First-principles data

We ran r2SCAN meta-GGA on copper cobalt sulfide (Fd3̄m) and found that its temperature coefficient of resistance (TCR) at 300 K is 0.40 % per K, its electrical resistivity at 77 K is 10 μΩ cm, its resistivity of a 8 nm nanowire along the most favorable of the three axes at 300 K is 110 μΩ cm, its current-weighted carrier mean free path ℓ (300 K) is 2.4 nm, its transport relaxation time τ_tr (Drude model, 300 K) is 7.9 fs and its electron thermal conductivity k_e at 300 K (WF law) is 7.9 W/(m K).
When YAlGe (Cmcm) is calculated with r2SCAN meta-GGA, the temperature coefficient of resistance (TCR) at 300 K is 0.37 % per K, the electrical resistivity at 77 K is 2.5 μΩ cm, the resistivity of a 8 nm nanowire along the most favorable of the three axes at 300 K is 30 μΩ cm, the current-weighted carrier mean free path ℓ (300 K) is 13 nm, the transport relaxation time τ_tr (Drude model, 300 K) is 15 fs and the electron thermal conductivity k_e at 300 K (WF law) is 40 W/(m K).
When MgCu2-type SrAl2 (Fd-3m) is calculated with r2SCAN meta-GGA, the temperature coefficient of resistance (TCR) at 300 K is 0.37 % per K, the electrical resistivity at 77 K is 2.2 μΩ cm, the resistivity of a 8 nm nanowire along the most favorable of the three axes at 300 K is 37 μΩ cm, the current-weighted carrier mean free path ℓ (300 K) is 8.0 nm, the transport relaxation time τ_tr (Drude model, 300 K) is 9.8 fs and the electron thermal conductivity k_e at 300 K (WF law) is 42 W/(m K).
When BaCu₈As₄ (I4/m) is calculated with DFT (PBEsol), the temperature coefficient of resistance (TCR) at 300 K is 0.35 % per K, the electrical resistivity at 77 K is 6.3 μΩ cm, the resistivity of a 8 nm nanowire along the most favorable of the three axes at 300 K is 30 μΩ cm, the current-weighted carrier mean free path ℓ (300 K) is 6.4 nm, the transport relaxation time τ_tr (Drude model, 300 K) is 13 fs and the electron thermal conductivity k_e at 300 K (WF law) is 22 W/(m K).